First-principles data

Crystal	Case	Theory	Remark	Result
N_O defect in amorphous InGaZnO$_{4}$	at an O site originally bonded to Ga at 1.92 Å, Zn at 2.00 Å, Ga at 2.11 Å, In at 2.25 Å	HISS	a learned potential made the glass; not checked against measurements, and a related check on crystals missed; a single hole may be bound too weakly; one site in one model	defect correlation energy U_eff -0.10 eV
interstitial carbon near the 4H-SiC(11$\bar{2}$0)/SiO$_{2}$ interface	6.4 Å into the 4H-SiC from interface 1, bonded to 1 C + 2 Si at charge +2, bonded to 1 C + 3 Si at charge -2	TASK	one site in one model; the same calculation in HSE06 missed its lab check	disproportionation energy U_eff for 2 D^q → D^(q+1) + D^(q−1), q = +1 0.52 eV; disproportionation energy U_eff for 2 D^q → D^(q+1) + D^(q−1), q = 0 0.78 eV; disproportionation energy U_eff for 2 D^q → D^(q+1) + D^(q−1), q = -1 0.33 eV